First-principles data

According to DFT-r2SCAN, a dangling bond of C3≡Si• type near the SiO2/4H-SiC(11-20) interface (0.8 Å into the 4H-SiC from interface 1, total charge +1, reaction: Si-H + H on an anion → bare Si + H2) (remark: one path at one site in one model; the H2 is bound to the site; only H's modes are counted; the same calculation in HSE06 missed its lab check) has a zero-point energy correction to the forward activation energy, with hydrogen of -0.159 eV, a zero-point energy of the transition state minus that of the reactant state, with deuterium of -0.112 eV, a zero-point energy correction to the reverse barrier for hydrogen of -0.010 eV, a zero-point contribution to the barrier of the back reaction with deuterium of -0.007 eV, a zero-point energy of the products minus that of the reactants, with hydrogen of -0.149 eV and a reaction ZPE change, products minus reactants, with D of -0.105 eV.
According to DFT-r2SCAN, a Si dangling bond back-bonded to three Si atoms near the HfO2/Si(001) interface (0.6 Å into the Si from interface 1, the upper (001) face of Si against HfO2, total charge 0, reaction: Si-H + NH3 → Si-NH2 + H2) (remark: one path at one site in one model; the bonds that change differ from those named; only H's modes are counted, with one too many at the saddle; not checked against measurements) has a zero-point energy correction to the forward activation energy, with hydrogen of -0.079 eV, a zero-point energy of the transition state minus that of the reactant state, with deuterium of -0.056 eV, a zero-point energy correction to the reverse barrier for hydrogen of 0.071 eV, a zero-point contribution to the barrier of the back reaction with deuterium of 0.050 eV, a zero-point energy of the products minus that of the reactants, with hydrogen of -0.150 eV and a reaction ZPE change, products minus reactants, with D of -0.106 eV.
According to DFT-r2SCAN, a Si dangling bond back-bonded to three Si atoms near the HfSiO4/Si(001) interface (0.6 Å into the Si from interface 1, the upper (001) face of Si against HfSiO4, total charge 0, reaction: Si-H + HCl → Si-Cl + H2) (remark: one path at one site in one model; only H's modes are counted; not checked against measurements) has a zero-point energy correction to the forward activation energy, with hydrogen of -0.050 eV, a zero-point energy of the transition state minus that of the reactant state, with deuterium of -0.035 eV, a zero-point energy correction to the reverse barrier for hydrogen of 0.009 eV, a zero-point contribution to the barrier of the back reaction with deuterium of 0.006 eV, a zero-point energy of the products minus that of the reactants, with hydrogen of -0.058 eV and a reaction ZPE change, products minus reactants, with D of -0.041 eV.
At the DFT-r2SCAN level, a Ge dangling bond (backed by two Si and one Ge) near the interface of SiO2 on relaxed Si0.5Ge0.5(001) (0.5 Å into the Si0.5Ge0.5 from interface 2, total charge +1, reaction: Ge-H + H on an anion → bare Ge + H2) (remark: one path at one site in one model; only H's modes are counted; the same calculation in HSE06 missed its lab check) shows a zero-point energy correction to the forward activation energy, with hydrogen of -0.112 eV, a zero-point energy of the transition state minus that of the reactant state, with deuterium of -0.079 eV, a zero-point energy correction to the reverse barrier for hydrogen of 0.048 eV, a zero-point contribution to the barrier of the back reaction with deuterium of 0.034 eV, a zero-point energy of the products minus that of the reactants, with hydrogen of -0.160 eV and a reaction ZPE change, products minus reactants, with D of -0.113 eV.
According to DFT-r2SCAN, a dangling bond on an As atom back-bonded to two Ga atoms close to the As-terminated GaAs(001)/Al2O3 interface (0.7 Å into the GaAs from interface 1, the upper As-terminated (001) face of GaAs against Al2O3, total charge 0, reaction: As-H → bare As + H on a nearby anion) (remark: one path at one site in one model; only H's modes are counted; not checked against measurements) has a zero-point energy correction to the forward activation energy, with hydrogen of -0.071 eV, a zero-point energy of the transition state minus that of the reactant state, with deuterium of -0.050 eV, a zero-point energy correction to the reverse barrier for hydrogen of -0.146 eV, a zero-point contribution to the barrier of the back reaction with deuterium of -0.103 eV, a zero-point energy of the products minus that of the reactants, with hydrogen of 0.075 eV and a reaction ZPE change, products minus reactants, with D of 0.053 eV.